Formula	Case	Method	Remark	out-of-plane IR intensity per cell [km/mol]
Q³ α-cristobalite SiO₂(101) surface (4.9 SiOH nm⁻²)	band of the Si-O stretch of OH bonded to Si (mixed with the motion of the slab's own bonds; 2 modes per cell) at the reacting site before the step O-HfI3* + NH3 → O-HfI2(NH2)* + HI (earlier: HfI4 binds at O-H and loses I as HI), simulation cell of 1.6 nm²	r²SCAN+rVV10	not checked against measurements	21